DFT (r2SCAN) gives Bi$_2$CdGeO$_6$ (P2$_1$/c) an electron occupation of the 6s subshell per bismuth atom of 1.7, an occupied Bi 6s band center relative to the valence band maximum of -8.13 eV, an electron occupation of the 6p subshell per bismuth atom of 1.4, an occupied Bi 6p band center relative to the valence band maximum of -3.38 eV, an electron occupation of the 4d subshell per cadmium atom of 9.9 and an occupied Cd 4d band center relative to the valence band maximum of -6.41 eV.
DFT (r2SCAN) gives MgTiB4 (P6/mmm) an interband part of Im ε(ω) at a photon energy of 0.5 eV of 12, an interband part of Im ε(ω) at a photon energy of 0.75 eV of 12, an interband part of Im ε(ω) at a photon energy of 1 eV of 19, an interband part of Im ε(ω) at a photon energy of 1.25 eV of 19, an interband part of Im ε(ω) at a photon energy of 1.5 eV of 18 and an interband part of Im ε(ω) at a photon energy of 2 eV of 11.
r2SCAN+U gives Ra2Cu(OH)6 (P2_1/c) an electron occupation of the 3d subshell per copper atom of 9.2, an occupied Cu 3d band center relative to the valence band maximum of -3.30 eV, an electron occupation of the 2p subshell per oxygen atom of 5.2, an occupied O 2p band center relative to the valence band maximum of -2.73 eV, an electron occupation of the 1s subshell per hydrogen atom of 0.3 and an occupied H 1s band center relative to the valence band maximum of -5.54 eV.
DFT (r2SCAN) predicts that Y$_4$C$_3$ (I-43d) has a hydrostatic pressure coefficient of the energy gap of -44.1 meV/GPa, a theoretical derivative of the band gap with respect to ln V of 3.61 eV, a theoretical dE_g^dir/d ln V of 3.61 eV and a bulk modulus under hydrostatic loading of 81.8 GPa.
DFT (r2SCAN) predicts that TaFeNiIr (Pmmm) has a worst-axis ρ$_{0λ}$ of 17.1 ×10⁻¹⁶ Ω m² and a transport spin polarisation of -51 %.
DFT (r2SCAN) predicts that FePt6Au (P4/mmm) has a Fe 3d partial density of states at the Fermi level per eV per Fe atom of 0.33, a Pt 5d partial density of states at the Fermi level per eV per Pt atom of 0.84 and an Au 5d partial density of states at the Fermi level per eV per Au atom of 0.27.
DFT (r2SCAN) gives Nb$_4$Mo$_3$Rh (Pmmm) an elastic shear modulus of 82.9 GPa, a tensile modulus of 221 GPa, a Poisson ratio of 0.34, a ρ of 9.59 g cm⁻³, a bulk modulus under hydrostatic loading of 226 GPa and an elastic anisotropy (universal index) of 0.54.
DFT (r2SCAN) predicts that Ti$_2$NbZnN (P4/mmm) has a reflectivity at 450 nm of 54 %, a reflectivity at 550 nm of 55 %, a reflectivity at 633 nm of 55 % and a reflectivity at 650 nm of 55 %.
DFT (r2SCAN) predicts that SiO$_2$ (Cmc2$_1$) has an electron effective mass for density of states calculations of 0.60 m0, a CB effective density of states at 300 K of 1.2e+19 per cm³, an energy distance from the lowest conduction band to the next of 1.07 eV, a hole effective mass of 8.0 m0, a density of states effective mass of holes of 7.3 m0 and a valence band effective density of states N$_v$ at 300 K of 4.9e+20 per cm³.
DFT (r2SCAN) gives Ce2VO2Se2 (C2/m) a Bader partial charge averaged over Ce sites of 1.96 e, a Bader partial charge averaged over V sites of 1.36 e, a Bader partial charge averaged over O sites of -1.34 e and a Bader partial charge averaged over Se sites of -1.30 e.
r2SCAN+rVV10 predicts that C$_{20}$H$_{30}$Li$_2$N$_2$O$_{12}$ (P-1) has an average volume of lithium atoms by Bader partitioning of 3.1 Å3, an average volume of carbon atoms by Bader partitioning of 10.3 Å3, an average volume of oxygen atoms by Bader partitioning of 18.5 Å3, an average volume of nitrogen atoms by Bader partitioning of 12.2 Å3 and an average volume of hydrogen atoms by Bader partitioning of 3.8 Å3.
DFT (r2SCAN) gives Li$_3$LuS$_3$ (R-3) an average electron effective mass of 1.30 m0.